DFT results

Compound; Symmetry; measured; Theory; Remark; Formation enthalpy [eV/atom]
Ba₄CoCuO₆; C2/m; -; LDA; doubtful: it includes the strain energy of another functional's geometry; -2.36
Ba₂CdO₃; Immm; -; HSE06; doubtful: two programs disagree under PBEsol; -2.03
Sc2InS; R-3m; -; r2SCAN; -; -1.35
Ga₃AlBP₅; Imm2; -; r2SCAN; -; -0.41
In₂GaN₃; I-4m2; -; PET-OMat-S (machine-learned potential); -; -0.10
Mg₆CuAg; I4/mmm; -; HSE06; -; -0.07
CaMg₂Cd₃; P4/mmm; -; r2SCAN; -; -0.20
ordered Sn₀.₅Ge₂.₅Pb; Cmm2; -; rVV10; -; 0.18
Sn₂GePb₅; Cmm2; -; PET-OMAD-S (machine-learned potential); -; 0.21
VS; P-6m2; VS (phase not stated): formation enthalpy -0.976 eV/atom (298 K); r2SCAN; -; -1.01
Sr4ZnCdAs4; Cm; -; r2SCAN; -; -1.15
Sc2S2Se; Immm; -; optB86b-vdW; doubtful: it includes the strain energy of another functional's geometry; -1.98
CsLi2VO4; I-42m; -; RPA@r2SCAN; -; -2.27
LuInB₂O₆; R-3; -; MS1; -; -2.66
AgAuCu₂Sn₈; I4/mmm; -; HSE06; -; 0.05
Cu₂ZrSTe₂; C2/m; -; AM05; doubtful: it includes the strain energy of another functional's geometry; -0.63
Ge₃P₄; Fd-3m; -; WC; -; 0.25
Hg₆S₂Te₃Se; P1; -; optB86b-vdW; doubtful: it includes the strain energy of another functional's geometry; -0.11
Zr₅Zn; P4/mmm; -; MACE-MPA-0 (machine-learned potential); -; -0.08
Sn₃S₂Se₄; P-3m1; -; rVV10; -; -0.36
In₂PbI₆; R3; -; LDA; doubtful: it includes the strain energy of another functional's geometry; -0.81
Sr2GeO4; Ama2; -; r2SCAN; -; -2.69
InAlS3; Cc; -; HSE06; -; -0.93
ZrCu₄ZnAl₂; P4/mmm; -; r2SCAN+SOC; -; -0.24
Pt₃Pd₂Cu; P-3m1; -; PBEsol; -; -0.07
CaRu₂S₄O₂; C2; -; MACE-MPA-0 (machine-learned potential); -; -0.82
orthorhombic Zr₃N₄; -; -; PBEsol; -; -1.69
ZrSi₄C₅; I-4; -; r2SCAN; -; -0.22
LuInAl₂O₆; P-3m1; -; PBEsol; -; -2.82
In₄NP₂As; Pmm2; -; TM; -; -0.02
V₆Sn₂O; Fm-3m; -; r2SCAN+rVV10; -; -0.50
La₂Fe₂Al₂C; C2/m; -; HSE06; -; 0.05